Calculations on the NbOI2-type NbOBr2 monolayer (at +4% biaxial strain, uniform polarization reversal at fixed lattice, s is the path length over all atoms) with r2SCAN+rVV10 (remark: not checked against measurements) yield an energy relative to the start at s = 0.09 Å of 16.0 meV per 8-atom cell, an energy relative to the start at s = 0.15 Å of 74.1 meV per 8-atom cell, an energy relative to the start at s = 0.25 Å of 170.40 meV per 8-atom cell, an energy relative to the start at s = 0.39 Å of 51.0 meV per 8-atom cell and an energy relative to the start at s = 0.48 Å of 19.8 meV per 8-atom cell.